DFT results

IrV$_5$ in Cmmm, (100)-plane biaxial strain: +1.5% by r2SCAN meta-GGA -> d$_{max}$ from V to its first coordination shell 3.021 Å, strain perpendicular to the (100) plane -1.738 %